DFT results

Calculations on AlBeGeN3 (P21) with HSEsol yield a calculated band gap E_g of 5.31 eV.
With r²SCAN, we obtain for SeSi5Zr4 (Cmcm) a bulk modulus B_0 of 129 GPa.
Calculations on SrLa12Sn2MoO24 (P-1) with r²SCAN (remark: the magnetic order is undecided) yield a site magnetic moment (max.) of 2.16 Bohr magnetons, a magnetization of 0.07 T and a magnetic energy difference ΔE = E_other − E_FM (lowest-energy other order) of 0.0 meV per magnetic atom.
Calculations on BiRh2Sr5 (I4/mcm) with r²SCAN yield a net spin moment of 0.00 μB per atom.
Calculations on Cu9Ga2IrPt4 (Cmmm) with r2SCAN+rVV10 yield an elastic shear modulus of 62 GPa and an E of 169 GPa.
Calculations on the (10-1) facet of BeCs2I4 (P21/m) with HSE06, as a correction to r2SCAN+rVV10 (remark: edges about 0.8 eV deeper on a face of like energy) yield a HSE06 ionization potential of 5.69 eV and an E_vac − E_C (HSE06) of 0.72 eV.
With r2SCAN, against HSE06's band edges, we obtain for the H_{i} defect in FO4Sc3 (Pnma) a donor ionization energy ΔE_D from the conduction band edge of 2.44 eV, a deepest defect energy level (above the VBM or below the CBM, whichever is closer) of 2.44 eV, an energy of the defect's acceptor level (E_VBM = 0) of 4.06 eV and a formation energy of interstitial H⁺ with the Fermi level at the valence band maximum (H2 gas reference) of -2.56 eV.
Calculations on Cd2Cs2MgTe4 (Ibam) with HSE yield a calculated smallest direct gap of 2.79 eV and a calculated E_g^SOC of 2.53 eV.
With r²SCAN, we obtain for the (111) facet of L21 AlHfPd2 a work function φ of 4.67 eV.
Calculations on AgNiVO4 (P4122) with r²SCAN yield a Wulff-shape surface energy Σγ_hkl A_hkl/ΣA_hkl of 0.74 J/m2, a flatness of the equilibrium crystal shape of 1, a crystal elongation from the Wulff construction of 1.11 and an E_f of a 5 nm nanoparticle of -1.572 eV atom⁻¹.
Calculations on Hg2GeTe2Se2 (C2) with r2SCAN+rVV10 yield a bulk modulus B_0 of 34 GPa.
Calculations on Al8La7O24Th (R32) with r²SCAN yield a formation energy per atom of -3.58 eV atom⁻¹.